First-principles data

crystal & symmetry & system & functional & result \\
\hline
Au5 Cu4 Ta1 & P4/mmm, No. 123 & - & r2SCAN & plasma frequency ω$_{p}$ 6.18 eV; rms electron group velocity at E$_{F}$ 7.78 ×10⁵ m/s; λ × ρ$_{0}$ 10.6 ×10⁻¹⁶ Ω m²; minimum plasma energy ħω_p 5.00 eV; ω$_{p}$,max 6.70 eV; resistivity–mean free path product along the best axis 8.95 ×10⁻¹⁶ Ω m² \\
TlPb2InCl8 & P2/m & - & r²SCAN+rVV10 & volume 30 Å³/atom \\
Pd5 Se1 Zn1 & P4/mmm, No. 123 & - & r2SCAN & abs. cross section per particle volume (small sphere in water, 400–700 nm) 16 μm²/μm³; abs. cross section per particle volume (small sphere in water, 700–1350 nm) 2.8 μm²/μm³ \\
Rh6 Si1 Sn3 Sr1 & P-6m2, No. 187 & Mössbauer hyperfine parameters of 119Sn & r2SCAN & δ$_{IS}$ (Sn, rel. to CaSnO$_{3}$ or SnO$_{2}$) 1.69 mm/s; nuclear quadrupole splitting of Sn -1.06 mm/s; V$_{zz}$(Sn) 12.3 ×10²¹ V/m²; EFG asymmetry parameter η at the Sn site 0.53 \\
Ga3 Pd4 & R-3, No. 148 & - & r2SCAN & bulk elastic modulus 150 GPa \\
F2 O3 W1 Zn1 & Cmcm, No. 63 & - & r2SCAN & closest W–O contact distance 1.75 Å; closest Zn–O contact distance 1.90 Å; closest W–F contact distance 2.11 Å \\
Tl2Pb2OsO6 & C2/m & - & r2SCAN & volume 18 Å³/atom \\
Ba1 O6 Sr1 W1 Y1 & P-1, No. 2 & - & HSE06 & calculated direct band gap 1.24 eV \\